At the PET-OMAD-S (machine-learned potential) level, ordered MgGeAs0.5P1.5 (C2, monoclinic) shows a K0 of 63 GPa.
At the hybrid DFT (HSE06) level, K2FrF3 (P-3m1, trigonal) shows a K0 of 27 GPa.
At the DFT (PBEsol) level, BaTiV2O8 (P-3m1) shows a K0 of 76 GPa.
At the DFT (PBEsol) level, ZnRuZr2 (P4/mmm, tetragonal) shows a K0 of 149 GPa.
According to DFT (PBEsol), ordered Ca2AsCl0.5Br0.5 (P2/m, monoclinic) has a K0 of 35 GPa.
At the MACE-MPA-0 (machine-learned potential) level, Y4NS3 (Cmmm, orthorhombic) shows a K0 of 99 GPa.
According to MACE-MPA-0 (machine-learned potential), Sn3Nb2TaSe6 (P-62m, hexagonal) has a K0 of 62 GPa.
At the MACE-MPA-0+D3(BJ) (machine-learned potential) level, AgAlSnTe2S2 (C2) shows a K0 of 34 GPa.
At the DFT (PBEsol) level, K2TaNb5O16 (P1) (remark: doubtful: the cell isn't fully relaxed) shows a K0 of 91 GPa.
According to hybrid DFT (HSE06), Zn2Co2Si (P-3m1, trigonal) has a K0 of 154 GPa.
At the SevenNet-l3i5 (machine-learned potential) level, ordered Mg0.75Cd0.25ZnZr (I4mm, tetragonal) (remark: doubtful: it relaxed to a cell whose proportions differ from the given one's by over 8%) shows a K0 of 63 GPa.
At the DFT (PBEsol) level, BaCdB2O5 (C2) shows a K0 of 48 GPa.
At the PET-OMAD-S (machine-learned potential) level, ordered Sn0.5Ge2.5Pb (Cmm2, orthorhombic) shows a K0 of 48 GPa.
At the HISS level, SrLiNaSiO4 (I-4, tetragonal) shows a K0 of 94 GPa.
At the SOGGA level, Ba3MgO (Pm-3m) shows a K0 of 30 GPa.
At the DFT (PBEsol) level, CsCl-type InRh shows a K0 of 175 GPa.
According to PET-OMAD-S (machine-learned potential), LuY3B4 (Cm, monoclinic) has a K0 of 74 GPa.
According to DFT (PBEsol), SrMnCoP2 (I-4m2) has a K0 of 96 GPa.
At the PET-OMAD-S (machine-learned potential) level, AgBa2O2I (R-3m, rhombohedral) shows a K0 of 40 GPa.
According to DFT (PBEsol), WZrGe2Si2 (C2/m, monoclinic) has a K0 of 154 GPa.
At the DFT (PBEsol) level, B4AsP3 (Cm, monoclinic) shows a K0 of 162 GPa.
At the EAM (force field) level, Ta8Al (I4/mmm) shows a K0 of 166 GPa.
According to PET-OMat-S (machine-learned potential), Cd3Mg3S4Se2 (P4mm, tetragonal) has a K0 of 66 GPa.
At the PET-OMAD-S (machine-learned potential) level, BiIn6SbTe4 (C2/m, monoclinic) shows a K0 of 46 GPa.